{"formula": "Sc-Pd-Ga compound Sc2PdGa3", "sg": "P63/mmc, No. 194", "xc": "r2SCAN+D3(BJ)-ATM", "density of states within about 0.4 eV of the Fermi energy [states/eV per atom]": 0.723}
{"formula": "Sc-Zr-Al compound Sc2ZrAl5", "sg": "I4/mmm, No. 139", "case": "(100) surface, 6.1 Å film", "xc": "r2SCAN+D3(BJ)-ATM+SOC", "remark": "doubtful: it includes the strain energy of another functional's geometry", "surface energy γ [J/m^2]": 1.63}
{"formula": "Ag2CuPO4", "sg": "P1, No. 1", "case": "neutral silver vacancy (V_Ag) (5-fold site), 32-atom cell", "xc": "r²SCAN", "average nearest-neighbor outward relaxation at the defect site [Å]": 0.009, "largest atomic shift in the host crystal [Å]": 0.197}
{"formula": "Cd2SnSiAs4", "sg": "I-42m, No. 121", "case": "neutral silicon antisite on the arsenic site (Si_As), 32-atom cell", "xc": "r²SCAN", "average nearest-neighbor outward relaxation at the defect site [Å]": -0.063, "largest atomic shift in the host crystal [Å]": 0.092}
{"formula": "NiTaO4", "sg": "I41md", "case": "(110) surface, 11.6 Å film", "xc": "PBEsol+U", "largest local magnetic moment (spin contribution) [μ_B]": 1.083}
{"formula": "GeAsSe", "sg": "C2/m, No. 12", "case": "2D sheet, 5 layers", "xc": "HISS", "electron affinity (EA) [eV]": 4.05}
{"formula": "Mg-Sc-Fe compound MgSc3Fe2", "sg": "P4/mmm, No. 123", "case": "(110) surface, 11.0 Å film", "xc": "LDA", "remark": "doubtful: it includes the strain energy of another functional's geometry", "surface energy γ [J/m^2]": 2.14}
{"formula": "Sc-Co compound ScCo2", "sg": "P63/mmc, No. 194", "case": "(10-10) surface, 12.4 Å film", "xc": "SevenNet-l3i5 (machine-learned potential)", "surface energy γ [J/m^2]": 1.57}
{"formula": "RuAsSe(110) surface", "sg": "P21/c, No. 14", "case": "8.2 Å film", "xc": "PBEsol", "ionisation energy [eV]": 4.95}
{"formula": "Hg7SeTe6", "sg": "Cm", "case": "Br substituting for Te (site 2 of 6), 1 in 18", "xc": "r²SCAN", "lattice parameter a [Å]": 8.035, "unit-cell parameter b [Å]": 4.642, "c-axis lattice parameter [Å]": 26.34, "mean distance between the dopant and its 4 nearest neighbours [Å]": 3.132, "relative change in mean atomic volume [%]": 0.817}
{"formula": "Pt-Al compound Pt2Al3", "sg": "P-3m1, No. 164", "xc": "r2SCAN+rVV10", "density of states within about 0.2 eV of the Fermi energy [states/eV per atom]": 0.165}
{"formula": "Fr2ThAt6", "sg": "Fm-3m, No. 225", "case": "iodine atom occupying an astatine lattice site (I_At), 1 in 24", "xc": "r²SCAN", "substitution energy [eV]": -0.17}